We ran r2SCAN+rVV10 on P63/mmc BN(0001) on F-43m YNiSb(110) and found that its interface separation energy is 0.394 J m-2, its minimum interfacial distance is 3.10 Å and its interface dipole potential step ΔV is -0.797 eV.
We ran r2SCAN on Y₂Si in Cmcm, no. 63 and found that its volume is 26.1 Å3/atom.
When the β-(Al₀.₃₇₅Ga₀.₆₂₅)₂O₃/β-Al₀.₇₅In₀.₂₅GaO₃ heterojunction (substrate: β-Ga₂O₃(2̄01)) is calculated with a dielectric-dependent hybrid + spin-orbit coupling, the electron barrier from the first layer into the second layer is -0.0446 eV, the calculated energy gap of the first layer is 5.73 eV and the calculated energy gap of the second layer is 5.53 eV.
When VRh₃(100) [Pm3̄m]/HoAs(100) [Fm3̄m] is calculated with r2SCAN+rVV10, the interface separation energy is 2.80 J m-2, the minimum interfacial distance is 2.52 Å and the Φ(film) − Φ(substrate) is 1.07 eV.
When Fm-3m Ag(100) on P-3m1 La2O2Se(0001), fit 3 is calculated with r2SCAN+rVV10, the minimum interfacial distance is 2.37 Å and the interface dipole potential step ΔV is 1.10 eV.
We ran r2SCAN+rVV10 with HSE06 band edges on Nb(111) [Im3̄m]/BaMg₂Bi₂(0001) [P3̄m1] (remark: this method failed a lab check: a barrier's change between two metals on one substrate) and found that its n-type barrier height is 0.0914 eV.
When V₂O₅(001) [P2₁/m]/SnF₃(111) [Fm3̄m] is calculated with r2SCAN+rVV10, the interface separation energy is 0.137 J m-2, the minimum interfacial distance is 2.66 Å and the interface dipole potential step ΔV is 0.167 eV.
We ran HSE06 + spin-orbit coupling on the AlAs/InAlAs (12.5% In) heterojunction (substrate: GaAs(001)) and found that its electron barrier from the first layer into the second layer is 0.0368 eV, its hole barrier from the first layer into the second layer is -0.139 eV, its calculated energy gap of the first layer is 1.97 eV and its calculated energy gap of the second layer is 1.87 eV.
When a film of SrSb₂O₆(112̄0) [P3̄1m] on CuGaS₂(103) [I4̄2d] is calculated with r2SCAN+rVV10 with HSE06 band edges, the hole barrier from the film into the substrate is -3.56 eV and the electron barrier from the substrate into the film is -0.893 eV.
When SrZn₂As₂(0001) [P3̄m1]/ZnS(110) [F4̄3m] is calculated with r2SCAN+rVV10, the interface separation energy is 0.639 J m-2, the minimum interfacial distance is 2.35 Å and the interface dipole potential step ΔV is -0.498 eV.
We ran r2SCAN+rVV10 on ZrSe₃(001) [P2₁/m]/GeS(001) [Pnma] and found that its interface separation energy is 0.259 J m-2, its minimum interfacial distance is 3.42 Å and its interface dipole potential step ΔV is -0.138 eV.
When a film of Au₃Tc on ZrO₂ is calculated with r2SCAN with HSE06 band edges (remark: a learned potential made the glass; doubtful), the p-type barrier height is 3.21 eV.
When P42/ncm AuI(001) on I-4 ZnGa2Te4(100) is calculated with r2SCAN+rVV10 with HSE06 band edges, the hole barrier from the film into the substrate is 0.447 eV and the electron barrier from the substrate into the film is 1.01 eV.
When Mg₂ZnO₃ in Immm, no. 71 is calculated with r2SCAN, the calculated minimum direct band gap is 4.39 eV.
We ran r2SCAN+rVV10 on Fd-3m ZrW2(100) on R-3m Bi2Te3(0001) and found that its minimum interfacial distance is 2.71 Å and its interface dipole potential step ΔV is -0.818 eV.
We ran r2SCAN+rVV10 on Pm-3m RuAl(100) on Pnnm OsP2(010), fit 3 and found that its minimum interfacial distance is 2.26 Å and its interface dipole potential step ΔV is -0.952 eV.